| Crystal | Space group | System | experiment | Method | Remark | Theoretical bandgap energy [eV] |
|---|---|---|---|---|---|---|
| BaSr(CO3)2 | R-3c | - | - | DD-r2SCANH with spin-orbit coupling | - | 8.59 |
| cubic Ba3SbBr3 | Pm-3m | - | - | DFT-HSE06 | - | 1.55 |
| rhombohedral YCuCdTe3 | R3m | - | - | DFT-HSE06 | - | 1.18 |
| K2PdI6 | I4/m | start: r²SCAN | - | GW (G₀W₀@r2SCAN) | - | 1.17 |
| SrCd2As2 | P-3m1 | - | - | DFT-r2SCAN | - | 0.67 |
| cubic SrCa3Pb2 | Pn-3m | - | - | DFT-HSE06 | - | 0.93 |
| monoclinic KAg3Se2 | C2/m | - | - | DFT-HSE06 | - | 1.00 |
| beta-tantalum oxynitride | P21/c | - | band gap = 2.5 eV (approximate value) | DFT-HSE06 | - | 3.17 |
| tetragonal Ca2La2BeN4 | I4/mmm | - | - | DFT-HSE06 | - | 1.13 |
| cubic rubidium hexabromostannate | - | - | - | an optimally tuned hybrid with spin-orbit coupling | - | 3.50 |
| triclinic CsTlSn2Te6 | P1 | - | - | DFT-HSE06 | - | 1.42 |
| tetragonal Tb3Ga | I-42m | without spin polarization | - | DFT-r2SCAN | 4f levels left out | 0.00 |
| tetragonal Sr2CoH5 | P4/nmm | - | - | DD-r2SCANH with spin-orbit coupling | - | 1.07 |
| trigonal BaWON2 | P31 | - | - | DFT-HSE06 | - | 2.48 |
| orthorhombic Rb2ZnTe2 | Ibam | - | - | DFT-HSE06 | - | 2.90 |
| tetragonal CsBa2InPa2O9 | P4/mmm | - | - | DFT-HSE06 | - | 4.09 |
| rock-salt neptunium bismuthide | - | - | - | DFT-PBE | - | 0.00 |
| tetragonal FeNi2Pt | P42/mmc | - | - | r2SCAN+rVV10 | - | 0.00 |
| cubic Rb8Mn4F19 | Pm-3m | - | - | DFT-HSE06 | - | 2.99 |
| cubic RbLiWO4 | F-43m | - | - | r2SCANh | - | 5.54 |
| Ba2MgF6 | Fm-3m | - | - | DD-r2SCANH with spin-orbit coupling | - | 11.62 |
| rhombohedral Pb2Mg5Se7 | R-3m | - | - | r2SCAN+rVV10 | - | 0.80 |
| tetragonal Hf2OsPtSb2 | I-42d | - | - | DFT-HSE06 | - | 1.46 |
| rhombohedral BaPt(BO3)2 | R-3 | - | - | DFT-HSE06 | - | 3.96 |